First-principles data

Within r2SCAN meta-GGA, the (100) surface of BaSrSi (Pnma) (8.4 Å film) is found to have a specific surface energy of 0.54 J/m^2.
HfZr3Co4Zn4 (Cm) was studied in r2SCAN meta-GGA, where its crystal density equals 8.718 g/cm3, its nearest-neighbor distance averaged over all atoms equals 2.558 Å, its cell length a equals 7.992 Å, its lattice parameter b equals 10.16 Å, its c lattice constant equals 4.881 Å and its ∠(a, c) of the conventional cell equals 114.1 °.
Within PET-MAD-S 1.6 (machine-learned potential), the (11-20) surface of RbSbTe2 (R3m) (8.9 Å film) is found to have a specific surface energy of 0.18 J/m^2.
Within EAM (force field), trigonal Al₃CuTi₂ (P3m1, #156) is found to have an elastic tensor component C44 of 18.42 GPa and a Poisson's ratio (Voigt–Reuss–Hill average) of 0.348.
Within r2SCAN meta-GGA, P_Te in orthorhombic CdS₂TeZn₂ (Imm2, #44) (1 out of 5) is found to have a computed widest band gap in the vicinity of the Fermi level of 0.593 eV and a computed energy gap between occupied and unoccupied states of 0.198 eV.
Cu_Zn in perovskite GeO₃Zn (Pnma, #62) (1 out of 8) was studied in Hartree-Fock, where its M_tot per cell equals 1 Bohr magnetons and its maximum local spin moment equals 0.941 Bohr magnetons.
Within r2SCAN meta-GGA, monoclinic Bi₂Ca₃EuSb₄ (Cm, #8) is found to have a net magnetization of 0.67 μB/atom.
Within PBEsol+D3(BJ), a rhombohedral BaSrTe₂(11-20) slab (R3m, #160) (4.7-Å-thick slab) is found to have a computed band gap of 2.31 eV.